First-principles data

| Formula | Case | Theory | Remark | E$_f$ (q = +2) [eV] |
|---|---|---|---|---|
| near-interface C interstitial in nitrided SiO$_2$/4H-SiC on the polar faces | 5.6 Å into the amorphous SiO2 from interface 2, the C face, (000-1), of 4H-SiC against nitrided SiO2, bonded to 2 O + 1 Si at charge +2, bonded to 1 O + 2 Si at charge -2, Fermi level at the VBM of 4H-SiC, against graphite | HISS | one site in one model; not converged with the cell's size; not checked against measurements | 1.74 |